First-principles data

Bi_Zr substitutional defect in amorphous Zr41Si11N48, averaged over the different sites | r²SCAN (remark: not checked against measurements; a learned potential made the glass; some hops end in hardly any well; other atoms move most in some hops; sites were chosen for an easy hop of the host's atom) | barrier to hop into a neighbouring Zr vacancy 0.89 eV
Sn_Zr substitutional defect in amorphous ZrB2, averaged over the different sites | PBEsol on r2SCAN geometries (remark: not checked against measurements; a learned potential made the glass; some hops end in hardly any well; sites were chosen for an easy hop of the host's atom) | barrier to hop into a neighbouring Zr vacancy 0.76 eV